Simulation summary

[r²SCAN+rVV10] β-NaFeO2-type InLiS2 (010) surface: IP = 6.5 eV
[strained cells' levels (r²SCAN, without spin-orbit coupling)] Hg2GeSiP4 (space group I-4): hole deformation potential Ξh = 1.3 eV
[r²SCAN+U+rVV10] MoV3O6 (space group R3): shear modulus G = 60 GPa, E = 166 GPa
[Boltzmann equation in the hybrid HSE06, with Mg's mass set to 112.3] ZnMgSeS (space group P3m1), temperature: 300, mass of: Mg, mass: 112.3: average lattice thermal conductivity at room temperature from the Boltzmann transport equation (HSE06, mass of one element changed) = 16.16 W/m·K, largest principal value of the HSE06 BTE lattice thermal conductivity tensor at room temperature after mass substitution on one element = 17.20 W/m·K, smallest principal value of the HSE06 BTE lattice thermal conductivity tensor at room temperature with the mass of one element artificially altered = 14.08 W/m·K, κph along the most conductive direction divided by κph along the least conductive at room temperature (Peierls–Boltzmann equation, HSE06, one element's mass artificially changed) = 1.22, average κL without isotope scattering at room temperature (HSE06 BTE, one element's mass modified) = 17.37 W/m·K, phonon ⟨Γ/ω⟩ at room temperature (HSE06, BTE, modified mass for one element) = 1.10 %